First-principles data

Within r2SCAN, Sc2BeP2Se (P-6m2) is found to have a minimum optical phonon frequency ω_min at the Γ point (imaginary modes negative) of 51.48 1/cm.

NiTiCa2O6 (P4/mmm) was studied in PET-OMat-S (machine-learned potential), where its minimum optical phonon frequency ω_min at the Γ point (imaginary modes negative) equals -175.9 1/cm.

ZnCuO2 (P3m1) was studied in SevenNet-l3i5 (machine-learned potential), where its minimum optical phonon frequency ω_min at the Γ point (imaginary modes negative) equals 32.73 1/cm.

Within LDA, 1T-TiSe2 (ε_biax = -2.4% in the (0001) plane) is found to have a minimum optical phonon frequency ω_min at the Γ point (imaginary modes negative) of 144.5 1/cm.

Experimentally, unstrained BaFCl (tetragonal, P4/nmm) has a refractive index of 1.64 (single value). Within PBE, BaFCl (P4/nmm) (in the BaFBr lattice) is found to have a minimum optical phonon frequency ω_min at the Γ point (imaginary modes negative) of 67.49 1/cm, a one-third of the trace of the high-frequency dielectric tensor of 2.801, a static refractive index n(0) averaged over directions of 1.673 and an extraordinary minus ordinary refractive index of -0.018.

AlBCS (P3m1) was studied in rVV10, where its minimum optical phonon frequency ω_min at the Γ point (imaginary modes negative) equals -64.53 1/cm.

NiCo2FeB2 (Cm) was studied in PET-OMat-S (machine-learned potential), where its minimum optical phonon frequency ω_min at the Γ point (imaginary modes negative) equals 125.8 1/cm.

NbVSi2 (R-3m) was studied in PET-OMat-S (machine-learned potential), where its minimum optical phonon frequency ω_min at the Γ point (imaginary modes negative) equals 162.8 1/cm.